Computed values

With PBEsol, we obtain for an ordered alloy with Ge substituting for 1 of 2 Si atoms in silicon [Fd-3m, No. 227] (SiGe (F-43m), uncharged cell, pure shear stress on (111) along [11-2], other stresses zero) a shear force per unit deformed area at 35% shear strain of 5.42 GPa.